DFT results

CeCoSi2 in Cmcm | PBEsol | DOS within ~0.2 eV of EF 0.877 states/eV per atom
Na2MnSnS4 in I-4 | PBEsol | net spin moment 0.00 μB per atom